{"compound": "(101)-oriented La₁₆Ni₈O₃₃ surface", "space_group": "I4̄", "system": "top layer 3 O, then O and La", "method": "r2SCAN", "E_vac − EF [eV]": 2.87}
{"compound": "Sr2Pt3In4", "space_group": "P-62m", "system": "(11-20) surface, ending in Sr2In over 2 In", "method": "r2SCAN", "E_vac − EF [eV]": 3.03}
{"compound": "(101̄1)-oriented Bi₁₀Te₃ surface", "space_group": "R3̄m", "system": "top layer Bi, then Te, Bi, Bi, Bi, Bi, Te, Bi, Bi and Bi", "method": "r2SCAN+rVV10", "E_vac − EF [eV]": 4.20}
{"compound": "(111)-oriented HfSb surface", "space_group": "P2₁3", "system": "top layer Sb, then 3 Hf", "method": "r2SCAN", "E_vac − EF [eV]": 4.32}
{"compound": "(101)-oriented Pd₂₁Ge₈ surface", "space_group": "I4₁/a", "system": "top layer Pd, then Pd₃Ge", "method": "r2SCAN", "E_vac − EF [eV]": 4.64}
{"compound": "(110)-oriented L12-ordered CoPt₃ surface", "system": "top layer half a layer of CoPt, then 2 Pt", "method": "r2SCAN", "E_vac − EF [eV]": 5.09}
{"compound": "(112)-oriented D022 HfAl₃ surface", "space_group": "I4/mmm", "system": "top layer HfAl₃, then HfAl₃", "method": "r2SCAN", "E_vac − EF [eV]": 4.07}
{"compound": "(010)-oriented CoNi₃ surface", "space_group": "Pmmm", "system": "top layer 2 Ni, then CoNi", "method": "r2SCAN", "E_vac − EF [eV]": 4.77}
{"compound": "(101̄1)-oriented C14 TaCr₂ surface", "system": "top layer half a layer of Ta, then TaCr", "method": "r2SCAN", "E_vac − EF [eV]": 4.10}
{"compound": "(100)-oriented FeV₂S₄ surface", "space_group": "C2/m", "system": "top layer half a layer of Fe, then S", "method": "r2SCAN", "E_vac − EF [eV]": 4.33}
{"compound": "(101̄0)-oriented Y₅Pt₃ surface", "space_group": "P6₃/mcm", "system": "top layer Y, then Y and Pt", "method": "r2SCAN", "E_vac − EF [eV]": 3.35}
{"compound": "(001)-oriented La₄Pd₁₀In₂₁ surface", "space_group": "C2/m", "system": "top layer In, then In and Pd", "method": "r2SCAN", "E_vac − EF [eV]": 3.49}
{"compound": "YFe4P12", "space_group": "Im-3", "system": "(211) surface, ending in P over Fe (out of Fe2P2), P, P and P", "method": "r2SCAN", "E_vac − EF [eV]": 4.75}
{"compound": "Bi2InS4", "space_group": "Pbam", "system": "(010) surface, ending in S over Bi", "method": "r2SCAN", "E_vac − EF [eV]": 3.71}
{"compound": "(101̄1)-oriented SnNbS₂ surface", "space_group": "P6₃/mmc", "system": "top layer S, then S and Nb", "method": "r2SCAN", "E_vac − EF [eV]": 4.65}
{"compound": "(110)-oriented PdPb₂ surface", "space_group": "I4/mcm", "system": "top layer Pb, then 2 Pd", "method": "r2SCAN", "E_vac − EF [eV]": 3.96}
{"compound": "LaIr2Ga2", "space_group": "I4/mmm", "system": "(101) surface, ending in half a plane of La over Ir", "method": "r2SCAN", "E_vac − EF [eV]": 2.96}
{"compound": "(001)-oriented In₅Bi₂Te surface", "space_group": "Cm", "system": "top layer half a layer of In, then 2 Bi", "method": "r2SCAN+rVV10", "E_vac − EF [eV]": 4.05}
{"compound": "HfMoP", "space_group": "P-62m", "system": "(0001) surface, ending in Hf3P over Mo3P2", "method": "r2SCAN", "E_vac − EF [eV]": 3.97}
{"compound": "(101)-oriented Sr₃Ir₂C surface", "space_group": "C2/c", "system": "top layer Sr, then Ir", "method": "r2SCAN", "E_vac − EF [eV]": 2.72}
{"compound": "(010)-oriented MnAl₄ surface", "space_group": "Cm", "system": "top layer Mn, then Al", "method": "r2SCAN", "E_vac − EF [eV]": 4.32}
{"compound": "(001)-oriented ε-AuSn₂ surface", "system": "top layer Sn, then Au", "method": "r2SCAN", "E_vac − EF [eV]": 4.35}
{"compound": "Bi6MgNb3O18", "space_group": "P1", "system": "(100) surface, ending in O over Bi", "method": "r2SCAN", "E_vac − EF [eV]": 5.68}
{"compound": "(0001)-oriented Sc₃C surface", "space_group": "R3̄m", "system": "top layer Sc, then C", "method": "r2SCAN", "E_vac − EF [eV]": 4.00}
{"compound": "(101)-oriented PrRh₂P₂ surface", "space_group": "P4/nmm", "system": "top layer P, then Rh", "method": "r2SCAN", "E_vac − EF [eV]": 4.40}
{"compound": "(0001)-oriented ordered Sn₀.₅Ge₀.₅ surface", "space_group": "P6₃mc", "system": "top layer Ge, then Sn", "method": "r2SCAN", "E_vac − EF [eV]": 4.90}
{"compound": "(0001)-oriented Bi₂AsTe surface", "space_group": "R3̄m", "system": "top layer half a layer of Te, then Bi", "method": "r2SCAN+rVV10", "E_vac − EF [eV]": 4.49}
{"compound": "(100)-oriented Pt₄B₃ surface", "space_group": "C2/c", "system": "top layer Pt, then B", "method": "r2SCAN", "E_vac − EF [eV]": 5.36}
{"compound": "(010)-oriented Fe₅B₆ surface", "space_group": "Cmmm", "system": "top layer Fe, then B and B", "method": "r2SCAN", "E_vac − EF [eV]": 4.46}
{"compound": "(101)-oriented HfAg surface", "space_group": "P4/nmm", "system": "top layer Hf, then Hf", "method": "r2SCAN", "E_vac − EF [eV]": 3.69}
{"compound": "(101̄1)-oriented Pd₆Te surface", "space_group": "R3̄m", "system": "top layer half a layer of Te, then Pd", "method": "r2SCAN", "E_vac − EF [eV]": 4.75}
{"compound": "(111)-oriented pyrite-type RuSe₂ surface", "system": "top layer 3 Se, then Se", "method": "r2SCAN", "E_vac − EF [eV]": 5.40}